First-principles data

| Crystal | Symmetry | Case | Method | Remark | Principal ¹³C hyperfine coupling constant of smallest magnitude [MHz] | ¹³C hyperfine principal value A2 (intermediate in magnitude) [MHz] | Largest-magnitude principal component of the carbon-13 HFC tensor [MHz] | Core spin-polarisation contribution to the ¹³C Fermi contact term [MHz] |
|---|---|---|---|---|---|---|---|---|
| 4H-silicon carbide | P6_3mc | interstitial H, 4H polytype, charge 0, spin 1/2, about C3v symmetry, nucleus: C with 4 Si at 1.88 to 1.89 Å, 2.31 Å from the atom with the most spin, mean of 3 alike | HSE06 | this charge is never the stable one | 13.2 | 13.5 | 25.9 | -3.54 |
| diamond (carbon) | - | vacancy-B pair (V_{C}–B_{C}), charge 0, spin 1/2, about Cs symmetry, nucleus: C with 4 C at 1.54 to 1.56 Å, 2.44 Å from the atom with the most spin, mean of 2 alike, the lower in isotropic coupling's size of 2 such | HSE06 | may be spin-contaminated | 20.3 | 20.6 | 32.1 | -3.66 |